Simulation summary

crystal, system, theory, remark, "segregation energy from the Cu lattice interior, most stable bulk site as reference (negative = stable segregation) [eV]"
Ga diffusion along the Σ5 (310)[001] symmetric tilt grain boundary in fcc Cu, -, DFT-PBEsol, the same calculation in r2SCAN missed its lab check, -0.21
Cl diffusion along the coincidence interface of Cu(111) with N-terminated WC-type TaN(0001), "matched at 4:3 surface cells, rotated by 30°, TaN strained by -0.6% and -0.6%", RPBE, the same calculation in r2SCAN missed its lab check; an idealized interface, -0.51
B hopping along the coincidence-site interface of Cu(111) with Si-terminated cubic 3C-SiC(111), "lattices matched 13:9 by surface cells, in-plane rotation 13.9°, SiC lattice strained to fit by -1.4% and -1.4%", DFT-r2SCAN, this method missed its lab check; an idealized interface, -0.99